Computed values

the intermediate in the aqueous cleavage of the Si-O bond of Si(CH3)2(OH)-OSi(OH)3 (a cluster model of a low-k organosilicate) by two HF (3 further explicit waters, etchant at 1 mol/L, its parts already together, associative path; at this point: adduct) was studied in ωB97M-V/SMD//B3LYP-D4, where its Wiberg bond index (WBI) for the Si-O bond to the departing group equals 0.72, its intrinsic atomic orbital partial charge on the central silicon atom equals 1.70 e, its IAO charge on the leaving O equals -1.00 e and its Wiberg bond index (WBI) for the new Si-F bond equals 0.41.
2H-WSe2 (P63/mmc) with a substitutional Br_Se density of 3.2×10²⁰ cm⁻³ (1% of the Se sublattice) (bulk layered material, ordered neutral dopants, lattice constants fixed at pristine r2SCAN+rVV10 values, SOC neglected) was studied in LAK on r2SCAN+rVV10 geometries (remark: not checked against measurements), where its Fermi level referenced to the CBM in the charged, jellium-compensated undoped cell with as many conduction electrons equals 0.100 eV.